## bare α-Al2O3(0001), N atom (bonded to 2 C and Ta, and to Al of the surface; one of 2 alike) of intact adsorbed Ta(NtBu)(NEt2)3, coverage 0.73 per nm²
r2SCAN ΔSCF on r2SCAN+rVV10 geometries results
remark: its lab check passed, but had no case like this; partly dissociated, with a bond stretched by over 18%
core-level N 1s binding energy (from the vacuum level of the adsorbate-free surface, calibrated to one measured line): 403.08 eV

## hydroxylated wurtzite ZnO(10-10) with 3.0 on-top OH, 3.0 μ-OH and 3.0 H2O per square nanometre, N atom (in C8H24N4Ta; bonded to 2 C and Ta; one of 4 alike) of the adsorbed product of the step O-H* + Ta(NMe2)5 → O-Ta(NMe2)4* + HNMe2, 0.75 nm⁻² coverage
PBEsol ΔSCF on r2SCAN+rVV10 geometries results
remark: its lab check passed, but had no case like this; the product may have lower forms
core-level N 1s binding energy (from the vacuum level of the adsorbate-free surface, calibrated to one measured line): 402.32 eV

## bare β-Si3N4(0001), surface N atom (bonded to 2 Si, and to Si of the adsorbate; 0.2 Å below the adsorbate-free surface's top heavy atom) beside reacted SiF4 (split into F3Si (on N and Si) and F (on Si)), coverage 0.67 per nm²
HSE06 ΔSCF on r2SCAN+rVV10 geometries results
remark: its lab check passed, but had no case like this; the surface is metastable, as it has a lower form; other products may be lower
core-level N 1s binding energy (from the vacuum level of the adsorbate-free surface, calibrated to one measured line): 404.24 eV
core-level N 1s binding-energy shift (relative to the substrate's own line): 1.58 eV

## bare r-TiO2(110) (rutile phase), N atom (in H3N2; bonded to H and N, and to Ti of the surface; accepting an H bond from O) of the adsorbed product of the step N2H4 → NHNH2* + H* (N2H4 dissociates at a bond to H), 0.87 nm⁻² coverage
PBEsol ΔSCF on r2SCAN+rVV10 geometries results
remark: the product may have lower forms
core-level N 1s binding energy (from the vacuum level of the adsorbate-free surface, calibrated to one measured line): 404.36 eV

## uncovered, distorted (100) face of TaN in its cubic phase, N atom (bonded to H and 2 C, and to Ta of the surface) of intact adsorbed HNMe2, 0.65 nm⁻² coverage
PBEsol ΔSCF on r2SCAN+rVV10 geometries results
remark: its lab check passed, but had no case like this; the thin slab distorts; the surface is metastable, as it has a lower form; the slab is probably too thin, so it may be 0.4 eV off
core-level N 1s binding energy (from the Fermi level, calibrated to one measured line): 401.12 eV
core-level N 1s binding-energy shift (relative to the substrate's own line): 2.48 eV

## aminated m-HfO2(001) (3.8 μ-NH2 nm⁻², 3.8 μ-OH nm⁻²), surface N atom (bonded to 2 H and Hf, and to O of the adsorbate; donating an H bond to O; 0.8 Å above the adsorbate-free surface's top heavy atom) beside intact adsorbed O3, 0.95 nm⁻² coverage
PBEsol ΔSCF on r2SCAN+rVV10 geometries results
remark: its lab check passed, but had no case like this; the surface is metastable, as it has a lower form; at best metastable, as a reacted form is lower; a bond of the surface opens
core-level N 1s binding energy (from the vacuum level of the adsorbate-free surface, calibrated to one measured line): 405.30 eV

## Si(111), with one CH3 on each top Si atom, N atom (in N2O; bonded to N and O) of reacted N2O (turned into CH3N2O (with CH3 from the slab, on Si)), coverage 0.87 per nm²
r2SCAN ΔSCF on r2SCAN+rVV10 geometries results
remark: other products may be lower; less sure, as electrons probably drifted into a level that the hole pulls down
core-level N 1s binding energy (from the vacuum level of the adsorbate-free surface, calibrated to one measured line): 404.70 eV

## α-cristobalite SiO2(101) surface with 4.9 F atoms per nm², N atom (bonded to 2 C and Hf; one of 3 alike) of intact adsorbed Hf(NEtMe)4, 0.61 nm⁻² coverage
HSE06 ΔSCF on r2SCAN+rVV10 geometries results
remark: its lab check passed, but had no case like this
core-level N 1s binding energy (from the vacuum level of the adsorbate-free surface, calibrated to one measured line): 403.40 eV

## uncovered (110) face of tungsten, N atom (in C2H6N; bonded to 2 C, and to 2 W of the surface) of the adsorbed product of the step Ta(NMe2)5 → Ta(NMe2)4* + NMe2*, 0.88 nm⁻² coverage
r2SCAN ΔSCF on r2SCAN+rVV10 geometries results
remark: its lab check passed, but had no case like this; the product may have lower forms
core-level N 1s binding energy (from the Fermi level, calibrated to one measured line): 398.77 eV

## H_fcc/Ru(0001) at θ_H = 1, N atom (in C16H40N4Ta, which has no bond to the surface; bonded to H, 2 C and Ta) of reacted Ta(NtBu)(NEt2)3 (turned into C16H40N4Ta (with H from the slab, with no bond to the surface)), 0.63 nm⁻² coverage
r2SCAN ΔSCF on r2SCAN+rVV10 geometries results
remark: its lab check passed, but had no case like this; other products may be lower; the hole is probably overscreened in this small cell
core-level N 1s binding energy (from the Fermi level, calibrated to one measured line): 400.80 eV

## pristine AlN(10-10), surface N atom (bonded to 3 Al, and to Zn of the adsorbate; level with the adsorbate-free surface's top heavy atom) beside the adsorbed product of the step ZnEt2 → ZnEt* + Et*, 1.08 nm⁻² coverage
PBEsol ΔSCF on r2SCAN+rVV10 geometries results
remark: its lab check passed, but had no case like this; the product may have lower forms
core-level N 1s binding energy (from the vacuum level of the adsorbate-free surface, calibrated to one measured line): 401.40 eV
core-level N 1s binding-energy shift (relative to the substrate's own line): 0.04 eV